At the r2SCAN+rVV10 level, the reaction CH3(g) + H* → CH4(g) (abstraction by a radical) at a surface Ge atom on H-terminated Ge(111) (1.25 nm² cell) (remark: not checked against measurements) shows an E<sub>ads</sub> before reaction (negative = bound) of -0.08 eV and an energy of the separated products relative to the separated reactants of -1.51 eV.

At the PBEsol ΔSCF on r2SCAN geometries level, Be on B's site next to N on B's site in h-BN (P63/mmc) (at the measured lattice, charge +1, atom: Be with 3 N at 1.52 to 1.62 Å, part of the defect) (remark: such values missed their lab check, which had only other elements) shows a Be 1s core-level shift with respect to Be_B in the -1 charge state of 2.69 eV.

At the dielectric-dependent range-separated hybrid r2SCAN level, free-standing 2H-MoSe<sub>2</sub> ML with Mn at one Mo site and an H atom adsorbed beside it (remark: the defect holds the carrier little better than the perfect sheet does; such values missed their lab check) shows a (−1/−2) level relative to the valence band maximum of 2.68 eV, a (−1/−2) level's depth below the conduction band minimum of -0.24 eV and a charge-state transition energy E(-1/-2) on the absolute vacuum scale of -3.31 eV.

At the optB88-vdW//rev-vdW-DF2 level, the reaction Cu(CF3C(O)CC(CF3)O)(cod)* → Cu(cod)* + CF3C(O)CC(CF3)O* on Al/Cu-terminated η2-CuAl(001) (axes b < c < a) (cod: 1,5-cyclooctadiene) (remark: this method puts whole depositions too far uphill) shows a ΔE<sub>r</sub> (each adsorbed species calculated separately) of -0.76 eV.

At the PBEsol on HSE06 geometries level, a chlorine–scandium defect pair (ClO–ScZr) in baddeleyite (zirconium oxide) (charge -1, spin 1/2, on the O site with 3 Zr at a mean 2.09 Å, about C1 symmetry, nucleus: Zr with 7 O at 2.05 to 2.30 Å, 5.6 Å from the atom with the most spin) (remark: hardly checked against measurements for such a metal; much of the isotropic part may be the PAW potential's error; the isotropic part is numerically unsure by about 3 MHz; the orbital term is left out, and may be large; the isotropic part lacks core polarization) shows an isotropic component of the ⁹¹Zr hyperfine tensor of -6.34 MHz.

At the DFT-r2SCAN level, an O atom (bonded to 1 Ga and 2 Zn at 1.85 to 1.94 Å) in amorphous Ga-Zn oxide (Ga:Zn = 1:2) (defect-free, quenched sample 5) (remark: such values missed their lab check; a learned potential made the glass) shows a ¹⁷O C_Q of 4.11 MHz and an asymmetry parameter of the nuclear quadrupole interaction of 0.57.

According to PBEsol on HSE06 geometries, Mg on Ga's site next to a vacancy of P in zinc-blende GaP (F-43m) (charge -1, spin 1/2, about Cs symmetry, nucleus: P with 4 Ga at 2.35 to 2.38 Å, 2.38 Å from the atom with the most spin, mean of 2 alike) (remark: the isotropic part lacks core polarization; in a test radical the isotropic part was over 25% off the all-electron value) has an A<sub>iso</sub>(³¹P) of 126 MHz and an axial hyperfine parameter b of phosphorus-31 (with A∥ = a + 2b) of 17.7 MHz.

According to r2SCAN+rVV10, EtOH adsorbed on fluorinated α-Al2O3(1-102), with 8.2 terminal F and 8.2 bridging F per nm² (coverage 0.82 per nm², intact) (remark: the surface is metastable, as it has a lower form; a bond of the surface opens) has a surface deformation energy of 1.03 eV, an adsorbate deformation energy of 0.12 eV, an adsorbate-surface interaction energy E<sub>int</sub> at the adsorbed geometry of -3.50 eV and an adsorption energy contribution from nonlocal vdW correlation of -0.21 eV.

According to PBEsol at r2SCAN's lattice, a magnesium–titanium defect pair (MgSi–TiSi) in 4H-carborundum (P6<sub>3</sub>mc) (4H polytype, charge -2, C1 symmetry) has an average distance between the defect Mg atom and 4 neighboring C atoms of 2.083 Å.

According to ωB97M-V//ωB97X-D3(BJ), the gas-phase ligand exchange RhH2Cl + AlH3 → RhH3 + AlH2Cl (remark: not checked against measurements) has a 298 K reaction enthalpy of -126.0 kJ/mol, a reaction free energy ΔG at 100 °C and 1 bar of -125.8 kJ/mol, a reaction free energy ΔG at 200 °C and 1 bar of -125.7 kJ/mol, a reaction free energy ΔG at 300 °C and 1 bar of -125.6 kJ/mol and a reaction free energy ΔG at 400 °C and 1 bar of -125.5 kJ/mol.

At the r2SCAN on PBEsol geometries level, randomly placed Br atoms on Ru sites in Ru (P63/mmc) (6.2 per 100 lattice sites) shows an estimated relative weight of Ru states in the Fermi-level PDOS of 98 % and an estimated relative weight of Br states in the Fermi-level PDOS of 2 %.

According to r2SCAN+rVV10, a lone Cr adatom at a square-microfaceted A step on Al(111) has a ΔE(terrace → step foot) of -1.003 eV.

According to DFT-HSE06, a substitutional bismuth atom (BiC) in diamond (carbon) (neutral, 1 unpaired electron) (remark: from a small supercell, whose images affect the defect strongly) has a d<sub>NN</sub>(Bi–C) of 1.95 Å, a radial force constant of the shortest Bi–C pair of 34.1 eV/Å², an interatomic distance r between Bi and its 2nd–4th closest C atoms of 1.95 Å and a bond-stretching force constant between bismuth and each of its 2nd to 4th closest carbon atoms of 30.9 eV/Å².

At the rev-vdW-DF2 level, an ordered monolayer of the amine C18H39N (R-NH2 → RNH2*, R = octadecyl) on clean β-Ga<sub>2</sub>O<sub>3</sub>(010) slab (4.37 molecules per nm², 3 per cell) (remark: this kind of calculation missed its lab check; such changes were mostly too negative; includes a rearrangement of the surface) shows a work function change upon coating (vacuum level shift, no band bending) of -2.47 eV.

At the PBEsol on r2SCAN geometries level, a copper atom occupying an aluminum lattice site (CuAl) in PtAl<sub>2</sub> (platinum dialuminide) (Fm-3m) (rich limits set by the pure elements or spontaneous vacancies, ignoring other compounds) (remark: not checked against measurements) shows a dissolution energy of Cu from bulk Cu (Pt-rich) of 0.11 eV and a dissolution energy of Cu from bulk Cu (Al-rich) of 1.41 eV.

According to HISS, the oxygen self-interstitial (O<sub>i</sub>) in cubic yttrium(III) oxide (Ia-3) (net spin 0 μB at charge 0 and 1 μB at charge -1, in a metastable form at charge 0) (remark: a lower electronic state was found; one charge is never the lowest (negative U); one vibration describes it poorly; from an extrapolated curve; such barriers missed their lab check, and real ones can be far lower) has a Marcus barrier for electron capture in charge state 0 of 0.04 eV.

At the DFT-HSE06 level, monoclinic P21/c HfO<sub>2</sub> co-doped with La (6.25%) and V (6.25%) on the cation sublattice (stress-free, one quasi-random Hf28La2V2O64 cell) (remark: not checked against measurements) shows a shortest axis of the pseudocubic unit cell of 5.147 Å, an intermediate-length cell edge in the pseudocubic setting of 5.163 Å and a long-axis lattice parameter of the pseudocubic cell of 5.391 Å.

At the ωB97X-D3(BJ) level, the TS of the oxidative addition CuCl(g) + HBr(g) → CuHBrCl(g) (triplet path) shows a breaking Br–H bond length of 1.49 Å, a Mayer bond order (MBO) of the Br–H bond being broken of 0.77, a length of the developing copper–bromine bond of 2.75 Å, a Mayer bond order of the developing copper–bromine bond of 0.35, a length of the developing copper–hydrogen bond of 2.03 Å and a Mayer bond order of the developing copper–hydrogen bond of 0.24.

At the HISS level, a near-interface Ge dangling bond backed by three Ge, GeO<sub>2</sub> on Ge(001) (0.9 Å into the Ge from interface 1, total charge 0, reaction: Ge• + HCl → Ge-Cl + H) (remark: one path at one site in one model; an end point may not be fully relaxed; may include a change elsewhere in the stack; not checked against measurements) shows a barrier for the forward reaction of 1.53 eV, an activation energy for the reverse reaction, E<sub>a</sub>,r of 0.39 eV and a reaction energy, ΔE of 1.15 eV.

According to DFT-r2SCAN, a Zn atom (neighbours O at 1.88, 1.93, 2.07 and 2.08 Å; nearest metal Ga at 2.85 Å; 2.22 Å from the defect) at an O vacancy (charge +2; the missing O was bonded to 1 In, 2 Ga and 1 Zn; nearest metals Ga at 1.9 Å, Zn at 2.2 Å, In at 2.3 Å, Ga at 2.4 Å and Ga at 3.5 Å) in amorphous 1:4:1 indium-gallium-zinc oxide (remark: not checked against measurements; a learned potential made the glass; includes a lasting rearrangement of the glass; without the cell's charged background, about 0.2 eV higher per unit of positive charge; with the core hole its sign may differ) has an initial-state contribution to the Zn 1s binding energy shift from the average over Zn atoms in the defect-free film of 0.21 eV and a change in the atom's initial-state Zn 1s binding energy on introducing the defect of 0.55 eV.

At the r2SCAN+rVV10 level, the reaction NH3(g) → NH2* + H* (dissociative adsorption; NH2 goes to the In atom and H to the P atom) at the two atoms of one dimer (bare In and bare P) on InP(001)-2×4 mixed-dimer surface, clean (2.77 nm² cell) (remark: charges from the smooth valence density) shows a net charge on the reacting In atom from Bader analysis of the transition state of 0.65 e, a net charge on the reacting P atom from Bader analysis of the transition state of -0.71 e, a net charge on the reacting N atom from Bader analysis of the transition state of -1.33 e and a net charge on the reacting H atom from Bader analysis of the transition state of 0.12 e.

According to PBEsol ΔSCF on r2SCAN+rVV10 geometries, a C atom (in C2H5; bonded to 3 H and C) of reacted GaEt3 (split into C4H10Ga (on O) and C2H5 (on Zn)) on ZnO(0001) (wurtzite, hydroxylated, 5.6 bridging OH/nm²) (coverage 0.92 per nm²) (remark: its lab check passed, but had no case like this; the slab has an unscreened polarization field; the slab's own field lowers the top's lines by roughly 0.2 eV against the substrate's; other products may be lower) has a C 1s core ionization energy (relative to the vacuum level of the surface with no adsorbate, calibrated using one experimental peak) of 287.63 eV.

At the DFT-HSE06 level, Ca on Ga's site in zinc-blende GaAs (F-43m) (in its lowest form at each charge) shows a triply degenerate eigenvalue of the elastic dipole tensor (q = -1, E<sub>F</sub> = E<sub>v</sub>, > 0 for dilatation of the crystal) of 9.7 eV.

At the RPBE//rev-vdW-DF2 level, the elementary step HCHO* → HCO* + H* on Cl-covered Mo(110) with 8.9 preadsorbed Cl atoms per nm² (1.12 nm² cell) (remark: the layer rearranges into a higher form than its reference, and a lower one may exist; the reactant is unbound in this method, so this means little) shows an activation energy (E<sub>a</sub>) relative to the adsorbed reactant state of 0.71 eV.